Calculated properties

amorphous InGaZnO4 of low density (5.53 g/cm³), Ga atom (bonded to 4 O; 2.48 Å from the defect) at an O vacancy (charge +2; the missing O was bonded to 3 In and 1 Ga; nearest metals In at 1.7 Å, Ga at 2.5 Å, In at 2.5 Å, In at 2.6 Å and Zn at 3.0 Å) by DFT-r2SCAN (remark: not checked against measurements; a learned potential made the glass; includes a lasting rearrangement of the glass; without the cell's charged background, about 0.2 eV higher per unit of positive charge; with the core hole its sign may differ) -> initial-state chemical shift of the Ga 1s binding energy from its mean in the defect-free film -0.09 eV, Ga 1s binding energy shift without final-state effects, relative to the same atom in the absence of the defect 0.16 eV
bare TiN(100), surface Ti atom (bonded to 6 N; 2.2 Å below the surface's top heavy atom; one of 13 alike) by r2SCAN ΔSCF on r2SCAN+rVV10 geometries (remark: its lab check passed, but had no case like this; its calibration, in a metal, may not carry over) -> Ti 2p3/2 XPS peak position on a Fermi-referenced binding-energy scale calibrated with one measured line 454.55 eV